DFT results

Compound, System, Theory, Remark, Zr 3d5/2 binding energy shift relative to the substrate peak [eV], Final-state contribution to the Zr 3d5/2 core-level shift relative to the substrate peak [eV]
pristine monoclinic ZrO2(-111), "surface Zr atom (bonded to 6 O, and to N of the adsorbate; 0.9 Å below the adsorbate-free surface's top heavy atom; one of 2 alike) beside intact adsorbed Sn(NMe2)4, 0.75 nm⁻² coverage", r²SCAN ΔSCF on r²SCAN+rVV10 geometries, "its lab check passed, but had no case like this; less sure, as electrons probably drifted into a level that the hole pulls down; less sure for a transition metal in a compound", -0.28, -0.03